{"formula": "LaHf2Pd9", "sg": "P4/mmm", "xc": "r2SCAN", "shear modulus [GPa]": 73.5, "Young's modulus [GPa]": 191, "Poisson ratio": 0.30, "density [g/cm³]": 12.1, "hydrostatic bulk modulus [GPa]": 161, "universal anisotropy index": 0.10}
{"formula": "tetragonal Ca4Mg3Ag", "sg": "P4/mmm", "xc": "r2SCAN", "mean Bader charge (Ca) [e]": 1.23, "mean Bader charge (Mg) [e]": -1.11, "mean Bader charge (Ag) [e]": -1.62}
{"formula": "cubic Ca6Fe7V3O24", "sg": "I-43d", "xc": "r2SCAN+U", "volume [Å³ per atom]": 12}
{"formula": "monoclinic NiRu3P4", "sg": "Pm", "xc": "r2SCAN", "elastic constant (C44) [GPa]": 95.3, "elastic constant (C55) [GPa]": 96.4, "elastic constant (C66) [GPa]": 81.4, "elastic constant (C15) [GPa]": 4.8, "elastic constant (C25) [GPa]": 12.3, "elastic constant (C35) [GPa]": -6.6}